HSE12s predicts that the (001) surface of NiCuAl (Cmcm) (7.6 Å film) has a calculated E_gap of 0.00 eV.